Simulation summary

Within PET-OMAD-S+D3(BJ) (machine-learned potential), CTe2 in Pbcn is found to have a mean atomic volume of 24.7 Å^3/atom.
Cs2NaScCl6 double perovskite in Fm-3m was studied in rSCAN (remark: doubtful: the result may have an error that comes from the set-up or the analysis), where its CBM effective mass equals 2.89 m_e.
Within rev-vdW-DF2, Al3Ga5TeSe7 in P3m1 is found to have an enthalpy of formation of -0.59 eV per atom.
Within GGA-PBEsol, Ir3FeHf2 in Cmmm (remark: without LO-TO splitting) is found to have a top zone-centre optical mode of 216 1/cm.
Ti5GaInSb7 in R3m was studied in PET-OMat-S (machine-learned potential), where its enthalpy of formation equals -0.03 eV per atom.
NiPtFe4 in P6/mmm ((0001) biaxial strain, ε_∥ = +2%, ε_⊥ = 0) was studied in GGA-PBEsol (remark: doubtful), where its magneto-crystalline anisotropy energy per atom (positive values indicate an easy axis) equals -0.134 meV/atom and its K_MCA (> 0 for an easy axis) equals -1.812 MJ/m³.
Within GGA-PBEsol, Zr3MgO in Cmcm is found to have a Debye characteristic temperature from elastic data of 419.4 K.
Within DFT-LDA, MoSe2 in C2/m (P = 0.5 GPa) is found to have a mean atomic volume of 19.5 Å^3/atom.
Al7P6Sb in Cm (at 2 GPa) was studied in r2SCANh, where its theoretical electronic band gap equals 1.24 eV.
Within EAM (force field), AlPd3Ag5 in Imm2 ((010) in-plane biaxial strain of -1.2%) is found to have a mean atomic volume of 15.9 Å^3/atom.
Within r²SCAN, CrNb3Zr2N6 in P3m1 (FM state) is found to have an enthalpy of formation of -1.31 eV per atom.
NbS2H in R3m was studied in DFT-LDA, where its mean atomic volume equals 14.2 Å^3/atom.
Ba2CuSi2O7 in P-421m was studied in r2SCAN+rVV10, where its largest local spin magnetic moment μ_spin equals 0.700 μ_B.
P2AsSe2 in C2/m was studied in rev-vdW-DF2, where its enthalpy of formation equals 0.04 eV per atom.
Within evGW@r2SCAN, InGaAl8As4P6 in Pm (+0.75% biaxial strain in the (001) plane) is found to have a theoretical lowest direct bandgap of 2.154 eV.
Within r2SCAN+D4, C14H16Cl2N2O6 in P-1 ((100) in-plane biaxial strain of -2.4%) (remark: doubtful) is found to have a CBM effective mass of 7.02 m_e.